Calculations on the neutral V_Si defect (site 2 of 4) in Ge₅Si₄Sn (space group Cm, no. 8) (30-atom supercell, referenced to the pure elements) with vdW-DF2 (remark: doubtful: it includes the strain energy of another functional's geometry) yield an E_form of 1.2 eV.

With DFT (LDA), we obtain for the (11-20) face of CGe₅ (space group P3m1, no. 156) (slab thickness = 7.5 Å) (remark: doubtful: it includes the strain energy of another functional's geometry) a γ_surf of 0.8 J/m².

With DFT-PBEsol, we obtain for the (110) face of SnPbS₂ (tin lead sulfide) (space group P4/mmm, no. 123) (slab thickness = 14.6 Å) a γ_surf of 0.3 J/m².

Calculations on the neutral V_C defect in silicon carbide (SiC) (space group I4/mmm, no. 139) ((001)-oriented, in-plane biaxial strain of +2%, supercell size 32 atoms) with DFT-PBEsol yield a mean density of states in a window of roughly ±0.4 eV centred on E_F of 0.114 states/eV per atom.

With PBE+D3(BJ), we obtain for a 2D form of Bi₃SbSe₃Te₃ (space group Cm, no. 8) (2 monolayers) (remark: doubtful) a conduction band minimum below the vacuum level of 4.6 eV.

With DFT-r2SCAN, we obtain for the (110) face of Li₂PtSb (lithium platinum antimonide) (space group F-43m, no. 216) (slab thickness = 9.0 Å) a mean density of states in a window of roughly ±0.2 eV centred on E_F of 0.272 states/eV per atom.

Calculations on the (100) face of Co-Pt-Ni compound CoPt₂Ni₃ (space group C2/m, no. 12) (slab thickness = 19.2 Å) with DFT-PBE yield a work function Φ of 5.1 eV.

Calculations on S substituting for Se in zinc-blende BeSe (space group F-43m) (1 in 27) with MACE-MPA-0 (machine-learned potential) yield a substitution energy of -0.4 eV.